Q: What does r2SCAN+rVV10 give for a top Al atom (originally bonded to 3 F and 3 O) carrying 2 I (the surface has 2 F fewer) on fluorinated α-Al2O3(0001) with 10.2 F/nm² (surface: rebuilt, cell area: 1.37 nm²) (remark: a state may be metastable; the surface has many rebuilt forms, and lower ones may exist)?
A: The outward displacement of the Al atom is 0.04 Å.